DFT results

| Formula | Space group | Case | Functional | Remark | Result |
|---|---|---|---|---|---|
| NaLi2AgSr2S4 | Cm | - | BEEF-vdW | - | electron effective mass 0.29 m_e |
| Pd2Nb | #71 | -3% biaxial strain in the (100) plane | DFT-LDA | - | calculated bandgap energy 0.0 eV |
| ZnAuTi | #164 | on the lattice of TiRhZn | TM | - | N(E) within ~0.2 eV of E_F 0.516 states/eV per atom |
| SrYZn | P4/nmm | - | r2SCAN meta-GGA | doubtful | electron-phonon resistivity at 300 K 128 uOhm cm |
| Cu2HfSc3 | #123 | - | DFT (PBEsol) | - | B_0 91 GPa |
| Cd8Pt3Cu | #221 | - | DFT (PBEsol) | - | N(E) within ~0.4 eV of E_F 0.369 states/eV per atom; G_Hill 12.28 GPa; modulus of elasticity (Hill average) 35.19 GPa; Γ-point frequency of the computational cell's topmost phonon branch 167.5 cm-1; enthalpy of mixing ΔH_mix from the Fm-3m end members PtCd2 and CuCd2 6.610 meV per atom; ν_VRH 0.433 |
| HfZr2Nb6Mo3 | Cmmm | - | DFT (PBEsol) | - | B_0 164 GPa |
| Al2RuW | #40 | - | r2SCAN meta-GGA | - | calculated bandgap energy 0.0 eV |
| Ga2Sc6C | #225 | - | DFT (PBEsol) | - | volume per atom 19 Å³ per atom |
| Mg4Se3Te | R3m | - | BEEF-vdW | - | hole effective mass (harmonic mean over directions) 0.531 m_e; G_Hill 15.95 GPa; modulus of elasticity (Hill average) 42.34 GPa; elastic stiffness coefficient c11 66.94 GPa; elastic stiffness coefficient c12 29.64 GPa |
| Ti2CN4 | #164 | - | DFT (PBEsol) | - | electron effective mass 1.18 m_e |
| Ca2C3 | #12 | - | PET-OMat-S (machine-learned potential) | - | volume per atom 15 Å³ per atom |